{"formula": "OSG (SiCOH) with one methyl group per Si atom (modeled as Si₂₂C₂₂O₃₃H₆₆)", "case": "one Cl2 molecule, transition state at a single cell's bottleneck: centre to nearest atom of the empty glass 1.19 Å, shortest guest–glass separation Cl···H 2.64 Å", "xc": "r2SCAN+rVV10", "remark": "the glass is a bond-switching model; for the intact gas, which may also react with the glass; what the saddle joins is unconfirmed; the barrier is only a lower bound for its path; one of the path's saddles is unconfirmed, so the barrier may be too low; a lower path may be missing", "highest harmonic frequency of the guest (host atoms fixed) [cm^-1]": 540, "2nd highest harmonic normal-mode frequency of the gas species with the glass network fixed [cm^-1]": 140, "harmonic wavenumber ν̃ of the 3rd highest guest mode in a rigid glass matrix [cm^-1]": 110, "4th highest harmonic frequency of the guest (host atoms fixed) [cm^-1]": 90, "5th highest harmonic frequency of the guest (host atoms fixed) [cm^-1]": 70}
{"formula": "oxidative addition reaction Mo(C₆H₆)(CO)₂ + CH₄ → MoH(C₆H₆)(CH₃)(CO)₂ in the gas phase", "xc": "transition-state theory with Eckart tunneling on ωB97M-V//ωB97X-D3(BJ)", "remark": "this method missed its lab check on rates; part of the path wasn't followed, so the barrier may be higher; may be far slower at low pressure", "log₁₀ reaction probability per collision (100 °C, high-pressure limit)": -9.1, "log₁₀ reaction probability per collision (200 °C, high-pressure limit)": -8.0, "log₁₀ reaction probability per collision (300 °C, high-pressure limit)": -7.2, "log₁₀ reaction probability per collision (400 °C, high-pressure limit)": -6.6}
{"formula": "Y₂O₃ in the amorphous state", "case": "reaction Y-O + NH3 → Y-NH2 + H-O of one molecule with one Y-O bond, attack on the Y of an YO6 unit at one 2.19 Å bond chosen for a low saddle point, leaving O shared by 3 Y at 113° and 124° to that bond", "xc": "r2SCAN+rVV10", "remark": "this method missed its lab check on reaction energies; a learned potential made the glass; other bonds change too; the search is unsure in glasses with a metal; the attacked bond doesn't fully break; includes a lasting rearrangement of the glass", "change in Gibbs free energy on reaction at 1 bar per gaseous species and 25 °C [eV]": 0.05, "change in Gibbs free energy on reaction at 1 bar per gaseous species and 400 °C [eV]": 0.64, "change in Gibbs free energy on reaction at 1 bar per gaseous species and 900 °C [eV]": 1.37}
{"formula": "titanium disilicide", "sg": "Cmcm", "case": "interstitial sulfur (Sᵢ) diffusion, migration through the Si site with S kicking out its occupant, in the [001] direction of maximum diffusivity, 1 bar S₂ atmosphere, extrapolated from infinite dilution without compound formation", "xc": "PBEsol + harmonic transition-state theory on rescaled r2SCAN geometries and vibrations", "remark": "not checked against measurements; an unconverged hop may be higher", "common logarithm of the permeability coefficient in atoms per metre per second at 100 °C": -46.8, "common logarithm of the permeability coefficient in atoms per metre per second at 400 °C": -18.2, "common logarithm of the permeability coefficient in atoms per metre per second at 800 °C": -4.9}
{"formula": "O-site N near the a-HfO₂/a-In₃GaZn₂O₈ interface", "case": "0.5 Å into the amorphous HfO2 from interface 1, at a site bonded to 2 Hf + 1 In + 1 Zn, Fermi level at the VBM of amorphous In3GaZn2O8, against N2 molecules and O2 molecules", "xc": "HSE06", "remark": "one site in one model; includes a wider rearrangement of the stack; not checked against measurements", "E^f (q = +1) [eV]": 3.41}
{"formula": "amorphous In-Ga-Zn-O (In:Ga:Zn = 3:1:1)", "case": "O atom (bonded to 3 In and 1 Zn; 2.87 Å from the defect) at an O vacancy (charge +2; the missing O was bonded to 2 In, 1 Ga and 1 Zn; nearest metals Zn at 2.3 Å, In at 2.5 Å, In at 2.7 Å, Ga at 2.9 Å and In at 3.1 Å)", "xc": "HSE06 on r2SCAN geometries", "remark": "such values missed their lab check; a learned potential made the glass", "¹⁷O QCC (C_Q) [MHz]": 1.62}
{"formula": "Nb in place of one Cu atom 4.1 Å below the Cu(111) surface", "xc": "rev-vdW-DF2", "z(Nb) − z(top atoms of clean surface) [angstrom]": -4.06, "Nb displacement from the ideal lattice site [angstrom]": 0.09, "minimum Nb–Cu interatomic distance [angstrom]": 2.58, "net charge on niobium (Bader partitioning) [e]": 0.96, "maximum atomic displacement d_max in the host [angstrom]": 0.14}
{"formula": "a-Ga-Zn-O (cation ratio Ga:Zn = 1:1)", "case": "Ga atom (bonded to 4 O; 3.44 Å from the defect) at an O vacancy (charge 0; the missing O was bonded to 1 Ga and 2 Zn; nearest metals Zn at 1.4 Å, Ga at 1.7 Å, Zn at 1.9 Å, Ga at 3.1 Å and Ga at 3.4 Å)", "xc": "LAK on r2SCAN geometries", "remark": "such values missed their lab check; a learned potential made the glass", "⁷¹Ga C_Q [MHz]": 9.1}
{"formula": "rutile SnO2", "sg": "P42/mnm", "case": "Ga on Sn's site next to a vacancy of O, charge +2, spin 1/2, about Cs symmetry, nucleus: Sn with 6 O at 2.04 to 2.08 Å, 4.7 Å from the atom with the most spin", "xc": "r2SCAN on HSE06 geometries", "site spin magnetisation (Voronoi-cell integration) [electrons]": -0.001}
{"formula": "HfO₂ in the tetragonal P42/nmc phase with 6.25% strontium and 12.5% tantalum substitution on the cation sublattice", "case": "σ = 0, single SQS configuration, Hf₂₆Ta₄Sr₂O₆₄", "xc": "r2SCAN+rVV10", "remark": "the tetragonal cell is distorted, and is tetragonal only on average", "Q_Bader(Ta), mean [e]": 3.03, "Q_Bader(Hf), mean [e]": 2.74, "Q_Bader(Sr), mean [e]": 1.59, "Q_Bader(O), mean [e]": -1.35}
{"formula": "a-Ga-Zn-O (cation ratio Ga:Zn = 1:5)", "case": "Ga atom (bonded to 4 O; 3.11 Å from the defect) at an O vacancy with one H 2.3 Å away (charge -1; as H on metal; the missing O was bonded to 1 Ga and 3 Zn; the metals nearest to the vacant site are Zn at 1.3 Å, Ga at 1.5 Å, Zn at 2.0 Å, Zn at 2.4 Å and Zn at 3.5 Å)", "xc": "HSE06 on r2SCAN geometries", "remark": "such values missed their lab check; a learned potential made the glass; metals trap two of the electrons, and in HSE06 such forms are almost never as stable as charge +1", "⁷¹Ga C_Q [MHz]": -18.2}
{"formula": "CH₃CCH₃_ads → CH₃CCH₂_ads + H_ads on aluminum-terminated Ni₂Al₃(101̄1)", "xc": "harmonic transition-state theory on rev-vdW-DF2", "remark": "this method missed its lab check on barriers", "log10 of the forward rate constant in s⁻¹ at 200 °C": 3.1, "log10 of the forward rate constant in s⁻¹ at 300 °C": 4.9, "log10 of the forward rate constant in s⁻¹ at 400 °C": 6.1, "common logarithm of the rate constant of the back reaction in s⁻¹ per site, at 300 °C and unit coverages": 4.3}
{"formula": "amorphous In-Ga-Zn-O (In:Ga:Zn = 1:3:6)", "case": "Zn atom (bonded to 4 O at 1.98 to 2.01 Å), pristine structure from quench run 6", "xc": "LAK on r2SCAN geometries", "remark": "such values missed their lab check; a learned potential made the glass", "C_Q(⁶⁷Zn) [MHz]": 35.3}
{"formula": "Ru(EtCp)2 adsorbed on Ru(0001) precovered with 7.5 CO per nm²", "case": "1.59 nm² cell", "xc": "rev-vdW-DF2", "remark": "this method missed its lab check on clean surfaces", "ΔE_ads (negative for stable adsorption) [eV]": -1.91, "change in adsorption energy relative to the clean surface (positive = weaker binding) [eV]": -0.46}
{"formula": "orthorhombic germanium selenide", "case": "Mn_Ge", "xc": "r2SCAN+rVV10", "remark": "this charge state isn't settled", "closest manganese–selenium distance, charge state 0 [angstrom]": 2.57, "magnitude of the Mn displacement from its lattice site for defect charge 0 [angstrom]": 0.61, "closest manganese–selenium distance, charge state -2 [angstrom]": 2.56, "magnitude of the Mn displacement from its lattice site for defect charge -2 [angstrom]": 0.74}
{"formula": "interstitially incorporated O close to where the SiO₂ film meets the 4H-SiC(112̄0) substrate", "case": "distance to interface 1 = 0.8 Å, in a-SiO₂, CN(Si) = 2 at q = +1, CN(Si) = 2 at q = -2", "xc": "HSE06", "remark": "one site in one model; its rebonding leaves an atom further out short of a bond; the defect moves or rebonds away from this site; a charge may be bound only by the small cell; its depth differs with its charge; this method missed its lab check", "spacing of the (q/q−1) and (q+1/q) charge transition levels, U_eff = ε(q/q−1) − ε(q+1/q), at q = 0 [eV]": 0.51}
{"formula": "heavily doped SiGe (F-43m) with 3.12% substitution of Si by Mn ([Mn] = 7.3×10²⁰ cm⁻³)", "case": "ordered alloy, periodically repeated neutral dopants, lattice constants fixed at the undoped r2SCAN values, no SOC", "xc": "HSE06 on r2SCAN geometries", "remark": "not checked against measurements; one dopant per cell can't show mixed charge states", "no. of free carriers per dopant (host conduction or valence band)": 0.00}
{"formula": "ordered Hf₀.₅Zr₀.₅O₂", "sg": "P2₁", "case": "Feᵢ, alloy with ordered site occupancies", "xc": "HSE06", "closest iron–oxygen distance, charge state +5 [angstrom]": 1.79, "closest iron–oxygen distance, charge state +4 [angstrom]": 1.81, "closest iron–oxygen distance, charge state +3 [angstrom]": 1.83, "closest iron–oxygen distance, charge state +2 [angstrom]": 1.87, "closest iron–oxygen distance, charge state +1 [angstrom]": 1.92, "closest iron–oxygen distance, charge state 0 [angstrom]": 1.90}
{"formula": "initially bare W(110), after adding 7.1 Cl per nm²", "case": "one impact of a neutral 25 eV Ar atom, incident along the normal, aimed at a point 0.1 Å from the highest atom, which is Cl, on a line that passes 0.08 Å from Cl 1.9 Å above the top and 1.30 Å from W 0.1 Å below the top, slab at 0 K", "xc": "r2SCAN molecular dynamics", "remark": "one trajectory, not a mean", "final Ek(remaining atoms) at t = 459 fs [eV]": 7.27, "potential-energy increase ΔEp in the final frame, at 459 fs [eV]": 8.01, "energy transferred to the surrounding solid, modelled by damping, over the full 459 fs trajectory [eV]": 8.01}
{"formula": "β-gallium oxide", "sg": "C2/m", "case": "(S_O + Oᵢ) complex, most stable configuration of each charge state", "xc": "HSE06", "remark": "the pair may not be bound; not checked against measurements", "trace of the relaxation volume tensor for q = -2, EF at the VBM [Å³]": 31.5, "relaxation volume in charge state -2 with the Fermi level at the conduction band minimum [Å³]": 16.6, "∂E^f/∂ε_biax, (001) plane, tensile ε > 0, q = -2, EF = VBM [meV/%]": -458, "strain coefficient of the formation energy for uniaxial stress along [100], tension positive, charge state q = -2, EF = VBM [meV/%]": -92}
{"formula": "near-interfacial Cl_i defect in an a-HfO₂/a-InGaZn₄O₇ stack", "case": "3.2 Å into the amorphous InGaZn4O7 from interface 2, bonded to 3 Hf + 1 In + 1 Zn at charge +3, bonded to 2 Zn at charge -1", "xc": "HSE06", "remark": "one site in one model; its depth differs with its charge", "total spin moment in charge state +2 [μ_B]": 1, "d_min of the Cl atom (bond to Zn, q = +2) [angstrom]": 2.506, "Q(Cl) from IAO analysis, charge state +2 [e]": -0.28, "Hirshfeld spin moment of the O atom carrying the most spin, charge state +2 [μ_B]": 0.46}
{"formula": "clean Co(0001)", "case": "ordered monolayer of the phosphonic acid C10H6F17O3P (R-PO(OH)2 → RPO3* + H2, R = 1H,1H,2H,2H-perfluorodecyl), surface density 3.81 molecules per nm², 2 in each cell", "xc": "optB88-vdW on rev-vdW-DF2 geometries", "remark": "not checked against measurements; noisy by about 0.05 eV", "bare-substrate work function [eV]": 5.24}
{"formula": "Mg3CdTe4", "sg": "P-43m", "case": "interstitial Al, an ordered alloy, with the pure elements as reservoirs", "xc": "rev-vdW-DF2 with HSE06 band edges", "remark": "a lower state may be missing; not checked against measurements", "defect formation energy at mid-gap [eV]": 1.63, "most stable charge state with the Fermi level at midgap [e]": 1}
{"formula": "a shorted capacitor of polar (Pca21) Hf0.5Zr0.5O2 (111) between Ru(0001) electrodes", "case": "6 cation planes thick, ordered alloy, hcp Ru strained to fit the film, abrupt single-domain model, polarization counted from cubic fluorite, with V in place of all the outermost cations and 1/2 O added for each outermost cation at its top interface, polarized away from the top interface", "xc": "RPBE on r2SCAN+rVV10 geometries", "remark": "not checked against measurements; sensitive to spin", "out-of-plane E-field in the film (negative if depolarizing) [MV/cm]": -0.1}
{"formula": "amorphous In-Ga-Zn-O (In:Ga:Zn = 2:3:1)", "case": "O atom (bonded to 2 In, 1 Ga and 1 Zn; to 1 In, 2 Ga and 1 Zn without the defect; 1.94 Å from the defect) at an O vacancy (charge +2; the missing O was bonded to 2 In and 1 Ga; nearest metals In at 1.7 Å, Ga at 2.1 Å, In at 2.5 Å, Ga at 2.8 Å and Zn at 3.0 Å)", "xc": "r2SCAN", "remark": "not checked against measurements; a learned potential made the glass; includes a lasting rearrangement of the glass; without the cell's charged background, about 0.2 eV higher per unit of positive charge; with the core hole its sign may differ", "O 1s XPS binding energy shift (initial-state approximation) referenced to the mean of all O sites in the defect-free film [eV]": 1.28, "change in the atom's initial-state O 1s binding energy on introducing the defect [eV]": 0.23}
{"formula": "TaN(001)/amorphous Al₂O₃/TaN(001) with an excess of 4.8 O atoms nm⁻²", "case": "added O atom (bonded to 1 Ta at 1.77 Å and 1 Al at 1.91 Å with an angle of 168°; 2.0 Å into the amorphous Al2O3 from the electrode's outer plane) at interstitial O (2.0 Å into the amorphous Al2O3 from the electrode's outer plane) in a stack", "xc": "r2SCAN", "remark": "one small model of the interface; the stack has a lower, rebuilt form; includes a wider rearrangement of the stack; atoms move off their sites", "topological (Bader) charge of O in the ground state [e]": -1.19, "number of extra electrons on the core-ionised atom in bands within approximately 1 eV of the Fermi level": 0.00}
{"formula": "4H-silicon carbide", "case": "(As_Si + Sc_Si) complex, 4H polytype, charge +1, spin 1/2, on the hexagonal site of Si and the quasi-cubic site of Si, about Cs symmetry, nucleus: Si with 4 C at 1.86 to 1.88 Å, 1.86 Å from the atom with the most spin, mean of 2 alike", "xc": "HSE06", "remark": "the isotropic part lacks core polarization", "isotropic HFCC of ²⁹Si [MHz]": 29.1, "²⁹Si anisotropic HFCC A_aniso (A∥ = A_iso + 2A_aniso) [MHz]": 0.65}
{"formula": "α-cristobalite SiO2(101) with 4.9 single silanols per nm², then modified (OH replaced by Cl: 1.2 per nm²)", "case": "recoil ejection of Si from the surface, Si atom 2.77 Å below the topmost atom, with 4 Si-O bonds to the surface, 30.48 eV recoil along the outward surface normal, 1.63 nm² cell, 0 K, single trajectory", "xc": "r2SCAN molecular dynamics", "sphere-integrated magnetic moment on the Si after 35.39 fs [μ_B]": 0.24, "sphere-integrated magnetic moment on the Si after 42.57 fs [μ_B]": 0.30, "sphere-integrated magnetic moment on the Si after 53.07 fs [μ_B]": 0.36, "sphere-integrated magnetic moment on the Si after 63.57 fs [μ_B]": 0.43, "sphere-integrated magnetic moment on the Si after 75.57 fs [μ_B]": 0.47}
{"formula": "Si(100)(2×1) with 0.5 ML NH₂ and 0.5 ML H paired on each dimer, with NH₂ confined to one side of the row", "case": "C atom (bonded to 3 H and C; one of 3 alike) of intact adsorbed GaEt3, surface concentration Γ = 0.85 nm⁻²", "xc": "HSE06 ΔSCF on r2SCAN+rVV10 geometries", "remark": "not checked against measurements", "C 1s binding energy shift relative to C bonded to 3 H and C in gas-phase GaEt3 [eV]": -1.84}
{"formula": "hydroxylated wurtzite ZnO(101̄0) bearing terminal OH, bridging OH and H₂O at 3.0, 3.0 and 3.0 per nm² respectively", "case": "Al atom (in C4H10AlO; bonded to O and C, and to 2 O of the surface) of the adsorbed product of the step O-H* + AlMe2(OiPr) → O-AlMe(OiPr)* + CH4, surface concentration Γ = 0.75 nm⁻²", "xc": "HSE06 ΔSCF on r2SCAN+rVV10 geometries", "remark": "its lab check passed, but had no case like this; its calibration, in a metal, may not carry over; the product may have lower forms", "EB(Al 2p3/2) (adsorbate-free surface E_vac = 0, calibrated to one experimental line) [eV]": 78.24}
{"formula": "2H-molybdenum diselenide", "case": "Li_Mo", "xc": "DD-RSH-CAM", "upper limit of the stable charge-state range [e]": 0.00, "lowest stable defect charge state [e]": -2}
{"formula": "tantalum hemicarbide", "sg": "P3̄m1", "case": "Cr_Ta", "xc": "optB86b-vdW on r2SCAN geometries", "remark": "not checked against measurements", "solution energy of Cr relative to bulk Cr and bulk Ta [eV]": 1.45}